Crystal	Symmetry	Case	Theory	Remark	Result
Br$_6$CaK$_2$Pb	R3, no. 146	-	SCAN	doubtful: it includes the strain energy of another functional's geometry	E$_{form}$ -1.9 eV/atom
IrRu3	P63/mmc	-	r2SCAN+SOC	-	V/N 14 Å³/atom
GePtS3Se	C2/m	-	DFT (PBEsol)	-	frequency of the lowest Γ-point optical mode (negative values denote imaginary frequencies) 82.91 cm-1
AgCsHgSe$_2$	I$\bar{4}$m2, no. 119	-	MS1	doubtful	m$_h$* (harmonic average over directions) 0.474 m_0
RhCdIn	Imma	-	DFT (PBEsol)	-	E$_{form}$ -0.3 eV/atom
AlTe (aluminum monotelluride)	Fm$\bar{3}$m, no. 225	-1.5% [001] uniaxial strain	DFT (PBEsol)	-	frequency of the lowest Γ-point optical mode (negative values denote imaginary frequencies) 140.6 cm-1
GeSi$_2$	P$\bar{3}$m1, no. 164	-	GW (G₀W₀@HSE06)	-	computed electronic band gap 1.3 eV
AgAlGa$_4$Se$_8$	P$\bar{4}$2m, no. 111	-	hybrid DFT (HSE06)	-	E$_{form}$ -0.7 eV/atom
CdPb$_2$SnTe$_4$	P4mm, no. 99	-	optPBE-vdW	-	V/N 34 Å³/atom
ZnSiAsSb	Cc	-	BEEF-vdW	-	computed electronic band gap 0.8 eV
Ir$_3$Ru	I4/mmm, no. 139	-	DFT (LDA)	-	V/N 14 Å³/atom
chalcopyrite cadmium germanium phosphide	I$\bar{4}$2d, no. 122	under biaxial strain of -1% in the (001) plane	DFT (PBEsol)	without LO-TO splitting	highest-frequency Γ mode without LO–TO splitting 381 cm-1